Calculated properties

HfW2Fe9 [R-3m] by r2SCAN → states at the Fermi level per eV per atom of its element (Hf 5d) 0.32, states at the Fermi level per eV per atom of its element (W 5d) 0.86, states at the Fermi level per eV per atom of its element (Fe 3d) 0.43
Bi2Pd9Sb [P4/mmm] by r2SCAN → formation energy -0.26 eV/atom
C21H19N3O4 [P1] by r2SCAN+rVV10 → nearest neighbours (H–N) 1.01 Å, nearest neighbours (C–H) 1.08 Å, nearest neighbours (C–O) 1.23 Å, nearest neighbours (C–N) 1.33 Å, nearest neighbours (C–C) 1.38 Å
C9H20Br4ClN [I-4] by r2SCAN+rVV10 → mean Bader charge (C) 0.09 e, mean Bader charge (H) 0.05 e, mean Bader charge (N) -1.00 e, mean Bader charge (Br) -0.01 e, mean Bader charge (Cl) -0.66 e
Cs2VPoSe2 [C2/m] by r2SCAN+rVV10 → nearest neighbours (V–Se) 2.27 Å, nearest neighbours (V–Po) 2.59 Å, nearest neighbours (Cs–Se) 3.60 Å
CoI5Rb2 [I4mm] by r2SCAN+U+rVV10 → magnetic moment 0.25 μB/atom
Al2AuPtZr2 [P-6m2] by r2SCAN → mean interband ε2 from 800 to 2500 nm 22
Br6HfPb [C2/m] by r2SCAN+rVV10 → mean Bader basin volume (Pb) 25.1 Å³, mean Bader basin volume (Hf) 12.6 Å³, mean Bader basin volume (Br) 37.6 Å³
ZrNiGeAs [P4/nmm] by r2SCAN → magnetic moment 0.09 μB/atom
C2H8Li2N10O3 [P-1] by r2SCAN+SOC → valence spin splitting 0.00 meV, valence spin splitting coefficient α 0.00 eV Å, conduction spin splitting 0.00 meV, conduction spin splitting coefficient α 0.00 eV Å
CuFe5 [Cmmm] by r2SCAN → wavelength (dip in reflectance) 410 nm, reflectance (dip in reflectance) 49 %
Li2O8W2Zn [P-1] by r2SCAN → energy above hull 0.0 meV/atom, cohesive energy 5.62 eV/atom, density 7.03 g/cm³, formation energy with spin-orbit coupling -2.286 eV/atom
AuBNi3Y [P6/mmm] by r2SCAN → formation energy -0.55 eV/atom
BaFe4O7Yb [P2_1] by r2SCAN+U → electron mass (at 5° from the normal to the bc plane) 18 m_e, electron mass (along b) 20 m_e
Ca2Ga3GeIr4 [P-4m2] by r2SCAN → mean Bader charge (Ca) 1.46 e, mean Bader charge (Ir) -1.21 e, mean Bader charge (Ga) 0.51 e, mean Bader charge (Ge) 0.39 e
Ca2PdSnO6 [P21/c] by r2SCAN → volume 11.9 Å³/atom